| Formula | Space group | Case | Functional | Remark | Smallest-magnitude principal value of the ¹³C hyperfine tensor [MHz] | ¹³C hyperfine principal value A2 (intermediate in magnitude) [MHz] | Largest-magnitude principal value of the ¹³C hyperfine tensor [MHz] | Core contribution to A_iso(¹³C) [MHz] |
|---|---|---|---|---|---|---|---|---|
| C (carbon) | #227 | (B_C–Be_C) defect complex, charge 0, spin 1/2, about Cs symmetry, nucleus: C with 3 C at 1.50 to 1.52 Å and 1 Be at 1.68 Å, with the most spin | HSE06 | probably depends on the cell's size | 14.0 | 14.2 | 107 | -35.3 |
| 4H-SiC | P63mc | Cl on C's site next to Ti on Si's site, 4H polytype, charge 0, spin 1/2, on the quasi-cubic site of C and the quasi-cubic site of Si, about Cs symmetry, nucleus: C with 4 Si at 1.87 to 1.89 Å, 4.05 Å from the atom with the most spin, mean of 2 alike | HSE06 | the ground state is unsure | 10.8 | 11.0 | 13.8 | -0.62 |